C on N's site in wurtzite AlN in P63mc (charge +5, C relaxed off the site, like an interstitial beside a vacancy, no free-carrier scattering, averaged over directions) was studied in HSE06 (partly with r²SCAN force constants) + T-matrix and Boltzmann transport (remark: the same calculation in r2SCAN missed its lab check on dopants that give free carriers; the defect's scattering is probably a little low; rough, as it's largely extrapolated to long waves; the force constants are rough), where its κ_lat(300 K) at a defect concentration of 1×10²¹ cm⁻³ equals 28.9 W m-1 K-1. Mo on Si's site in 4H-SiC in P63mc (4H polytype, quasi-cubic (k) Si site, charge +1, 1 unpaired electron, no free-carrier scattering, 1e20 defects/cm³) was studied in r²SCAN + T-matrix and Boltzmann transport (remark: this method missed its lab check on dopants that give free carriers; the defect's scattering is probably a little low; leaves out scattering by the defect's spin or reorientation; rough, as its electronic state depends on the k-points), where its κ_lat perpendicular to c at 300 K equals 167 W m-1 K-1 and its lattice thermal conductivity along the c axis at 300 K equals 146 W m-1 K-1. Within r²SCAN + T-matrix and Boltzmann transport, beryllium on the indium site (BeIn) in bixbyite diindium trioxide (Be displaced from the C2 In site on relaxation, q = +3, without phonon-carrier scattering, 1×10²⁰ defects/cm³) (remark: this method missed its lab check on dopants that give free carriers; the defect's scattering is probably a little low) is found to have a lattice contribution to thermal conductivity at 300 K including boundary scattering with Lb = 20 nm of 3.10 W m-1 K-1, a lattice contribution to thermal conductivity at 300 K including boundary scattering with Lb = 100 nm of 4.80 W m-1 K-1 and a lattice contribution to thermal conductivity at 300 K including boundary scattering with Lb = 1000 nm of 7.89 W m-1 K-1. A substitutional tellurium impurity (TeGe) in germanium (1 × 10²⁰ cm⁻³ defects in the +1 charge state, 1 unpaired electron each, excluding scattering by free carriers) was studied in HSE06 (partly with r²SCAN force constants) + T-matrix and Boltzmann transport (remark: the same calculation in r2SCAN missed its lab check on dopants that give free carriers; leaves out scattering by the defect's spin or reorientation; from a small supercell, whose images affect the defect strongly), where its lattice contribution to thermal conductivity at 300 K including boundary scattering with Lb = 20 nm equals 6.91 W m-1 K-1, its lattice contribution to thermal conductivity at 300 K including boundary scattering with Lb = 100 nm equals 13.0 W m-1 K-1 and its lattice contribution to thermal conductivity at 300 K including boundary scattering with Lb = 1000 nm equals 21.4 W m-1 K-1. Within HSE06 (partly with r²SCAN force constants) + T-matrix and Boltzmann transport, interstitial aluminum (Al_{i}) in elemental silicon (1 × 10²⁰ cm⁻³ defects in the +2 charge state, 1 unpaired electron each, excluding scattering by free carriers) (remark: the same calculation in r2SCAN missed its lab check on dopants that give free carriers; leaves out scattering by the defect's spin or reorientation) is found to have a LTC at 300 K with the defect modelled as massless and altering only the interatomic force constants of 134 W m-1 K-1. Interstitial iron (Fe_{i}) in gallium mononitride (1 × 10^20 defects per cm^3, each with charge +1 and 3 unpaired electrons, no phonon scattering by free carriers) was studied in HSE06 (partly with r²SCAN force constants) + T-matrix and Boltzmann transport (remark: the same calculation in r2SCAN missed its lab check on dopants that give free carriers; the defect's scattering is probably a little low; leaves out scattering by the defect's spin or reorientation), where its κ_lat perpendicular to c at 300 K equals 118 W m-1 K-1 and its lattice thermal conductivity along the c axis at 300 K equals 106 W m-1 K-1. Arsenic on the magnesium site (AsMg) in magnesium monoxide (neutral charge state, 1 unpaired electron, defect concentration 1 × 10²⁰ cm⁻³) was studied in HSE06 (partly with r²SCAN force constants) + T-matrix and Boltzmann transport (remark: the same calculation in r2SCAN missed its lab check; leaves out scattering by the defect's spin or reorientation), where its lattice thermal conductivity at 300 K with defect scattering from the mass difference only equals 46.2 W m-1 K-1 and its κL (300 K, defect IFC perturbation only) equals 40.1 W m-1 K-1. Scandium on the aluminum site (ScAl) in sapphire (aluminum(III) oxide) (1×10²⁰ defects per cm³ in the -1 charge state, 1 unpaired spin each, without phonon-carrier scattering, isotropic average) was studied in HSE06 (partly with r²SCAN force constants) + T-matrix and Boltzmann transport (remark: the same calculation in r2SCAN missed its lab check on dopants that give free carriers; the defect's scattering is probably a little low; leaves out scattering by the defect's spin or reorientation), where its κL (300 K, defect IFC perturbation only) equals 30.2 W m-1 K-1. Interstitial copper (Cu_{i}) in cubic diamond (carbon) (-2 charge state with 1 unpaired e⁻, excluding scattering by free carriers) was studied in PBEsol (partly with r²SCAN force constants) + T-matrix and Boltzmann transport (remark: the same calculation in r2SCAN missed its lab check on dopants that give free carriers; leaves out scattering by the defect's spin or reorientation; from a small supercell, whose images affect the defect strongly), where its lattice thermal conductivity (LTC) with 1 × 10^17 defects/cm^3 at T = 300 K equals 2250 W m-1 K-1, its κ_lat(300 K) at a defect concentration of 1×10¹⁸ cm⁻³ equals 1990 W m-1 K-1, its phonon contribution to the thermal conductivity at 300 K with 1 × 10¹⁹ defects per cm³ equals 1150 W m-1 K-1 and its lattice thermal conductivity at 300 K for a defect concentration of 1 × 10²⁰ cm⁻³ equals 316 W m-1 K-1. Interstitial fluorine (F_{i}) in α-gallium sesquioxide in R-3c (charge state -1, free-carrier scattering neglected, directionally averaged) was studied in HSE06 (partly with r²SCAN force constants) + T-matrix and Boltzmann transport (remark: the same calculation in r2SCAN missed its lab check on dopants that give free carriers; the defect's scattering is probably a little low), where its lattice thermal conductivity (LTC) with 1 × 10^17 defects/cm^3 at T = 300 K equals 14.7 W m-1 K-1, its κ_lat(300 K) at a defect concentration of 1×10¹⁸ cm⁻³ equals 14.7 W m-1 K-1, its phonon contribution to the thermal conductivity at 300 K with 1 × 10¹⁹ defects per cm³ equals 14.6 W m-1 K-1, its lattice thermal conductivity at 300 K for a defect concentration of 1 × 10²⁰ cm⁻³ equals 13.7 W m-1 K-1 and its κ_lat(300 K) at a defect concentration of 1×10²¹ cm⁻³ equals 9.80 W m-1 K-1. Within HSE06 (partly with r²SCAN force constants) + T-matrix and Boltzmann transport, hafnium on the indium site (HfIn) in IGZO in R3m (ordered approximant, net defect charge +1 e, 1×10²⁶ defects/m³, e-ph scattering omitted) (remark: the same calculation in r2SCAN missed its lab check on dopants that give free carriers; the defect's scattering is probably a little low; the real, disordered material conducts heat much less well) is found to have a lattice thermal conductivity along the c axis at 300 K of 16.4 W m-1 K-1. Cu on Ga's site in zinc-blende GaSb in F-43m (charge -2, no free-carrier scattering) was studied in r²SCAN + T-matrix and Boltzmann transport (remark: this method missed its lab check on dopants that give free carriers; the defect's scattering is probably a little low), where its lattice thermal conductivity (LTC) with 1 × 10^17 defects/cm^3 at T = 300 K equals 36.2 W m-1 K-1, its κ_lat(300 K) at a defect concentration of 1×10¹⁸ cm⁻³ equals 36.2 W m-1 K-1, its phonon contribution to the thermal conductivity at 300 K with 1 × 10¹⁹ defects per cm³ equals 35.4 W m-1 K-1, its lattice thermal conductivity at 300 K for a defect concentration of 1 × 10²⁰ cm⁻³ equals 30.1 W m-1 K-1 and its κ_lat(300 K) at a defect concentration of 1×10²¹ cm⁻³ equals 16.6 W m-1 K-1. Arsenic on the indium site (AsIn) in indium monophosphide (1 × 10²⁰ cm⁻³ defects in the +1 charge state, 1 unpaired electron each, excluding scattering by free carriers) was studied in r²SCAN + T-matrix and Boltzmann transport (remark: this method missed its lab check on dopants that give free carriers; leaves out scattering by the defect's spin or reorientation), where its lattice thermal conductivity at 300 K with defect scattering from the mass difference only equals 48.2 W m-1 K-1. Within r²SCAN + T-matrix and Boltzmann transport, interstitial titanium (Ti_{i}) in gallium monoarsenide (q = +1, 2S = 3, no scattering by free electrons or holes) (remark: this method missed its lab check on dopants that give free carriers; the defect's scattering is probably a little low; leaves out scattering by the defect's spin or reorientation) is found to have a lattice thermal conductivity (LTC) with 1 × 10^17 defects/cm^3 at T = 300 K of 42.5 W m-1 K-1, a κ_lat(300 K) at a defect concentration of 1×10¹⁸ cm⁻³ of 42.3 W m-1 K-1, a phonon contribution to the thermal conductivity at 300 K with 1 × 10¹⁹ defects per cm³ of 39.8 W m-1 K-1, a lattice thermal conductivity at 300 K for a defect concentration of 1 × 10²⁰ cm⁻³ of 28.1 W m-1 K-1 and a κ_lat(300 K) at a defect concentration of 1×10²¹ cm⁻³ of 12.8 W m-1 K-1. Arsenic on the oxygen site (AsO) in monoclinic hafnium(IV) oxide in P2_1/c (threefold-coordinated O site, charge state +5, As relaxed off-site into an interstitial–vacancy-like configuration, free-carrier scattering neglected, defect concentration 1×10²⁰ cm⁻³, lattice parameters a < b < c) was studied in r²SCAN + T-matrix and Boltzmann transport (remark: this method missed its lab check on dopants that give free carriers; the defect's scattering is probably a little low; the host's anharmonic force constants fit less well than usual), where its lattice thermal conductivity κ_lat in the [100] direction at 300 K equals 8.60 W m-1 K-1, its κL along b at 300 K equals 9.05 W m-1 K-1 and its phonon thermal conductivity normal to the (001) plane at 300 K equals 7.53 W m-1 K-1. Within HSE06 (partly with r²SCAN force constants) + T-matrix and Boltzmann transport, carbon on the oxygen site (CO) in m-zirconium(IV) oxide (orientation average for 1×10²⁰ defects per cm³ of charge -2 on 3-coordinated O sites, excluding phonon scattering by free carriers) (remark: the same calculation in r2SCAN missed its lab check on dopants that give free carriers; the defect's scattering is probably a little low; the host's anharmonic force constants fit less well than usual) is found to have a lattice contribution to thermal conductivity at 300 K including boundary scattering with Lb = 20 nm of 4.66 W m-1 K-1, a lattice contribution to thermal conductivity at 300 K including boundary scattering with Lb = 100 nm of 6.56 W m-1 K-1 and a lattice contribution to thermal conductivity at 300 K including boundary scattering with Lb = 1000 nm of 8.45 W m-1 K-1.